1. W2K4OCl10 (space group I4/mmm), neutral vacant Cl site (3-fold site), pure-element reservoirs, 34-atom supercell: r2SCAN E_f 2.98 eV